LDA run on ordered Ge0.5Si2.5N4 in I-4, No. 82, neutral missing silicon atom (site 1 of 2), 28-atom cell, μi = μi(pure element) (remark: doubtful: it includes the strain energy of another functional's geometry) finished: E_f = 11.30 eV
PBE run on Hf4C3N in Pm-3m, No. 221, neutral carbon-on-nitrogen antisite, 32-atom cell, μi = μi(pure element) finished: E_f = 1.72 eV
LDA run on BiAgSeTe in R3m, neutral Te vacancy, 28-atom cell, from the pure elements finished: E_f = 1.47 eV
LDA run on ordered Ge2.5Si0.5N4 in Pm, No. 6, neutral interstitial oxygen, 28-atom cell, μi = μi(pure element) (remark: doubtful: it includes the strain energy of another functional's geometry) finished: E_f = 0.30 eV
PBE run on ZrSi3O8 in P3, No. 143, neutral missing oxygen atom (site 3 of 4), 36-atom cell, μi = μi(pure element) (remark: doubtful: it includes the strain energy of another functional's geometry) finished: E_f = 4.46 eV
PBEsol run on CuAu-ordered In0.5Ga0.5Sb, neutral missing indium atom, 32-atom cell, μi = μi(pure element) (remark: doubtful) finished: E_f = 1.52 eV
PET-OMat-S (machine-learned potential) run on Ga2AlPAs2 in P3m1, neutral Ga-on-As antisite (next to 4 Ga), 24-atom cell, from the pure elements finished: E_f = 1.85 eV
PBE run on wurtzite ZnO in P63mc, neutral O interstitial, 36-atom cell, Zn-rich finished: E_f = 4.69 eV